First-principles data

Formula	Space group	System	Theory	Remark	max. atomic spin moment m$_{s}$ [Bohr magnetons]
KTlCl$_{2}$	R-3m	neutral interstitial H atom, 28-atom supercell	mBJ	doubtful: differences from other cells or methods may come from unequal k-meshes, smearings or other settings	0.439
Co4PtNi8	C2/m	(100) surface, 11.7 Å film	HSE12s	doubtful: the cells may be in different spin or electronic states, so their differences needn't come from the stated change	2.611
CsMnInCl$_{6}$	P312	(11-20) facet, 13.1 Å thick film	vdW-DF2	-	4.426
MgCrF$_{6}$	P312	-	r2SCAN+rVV10	-	1.730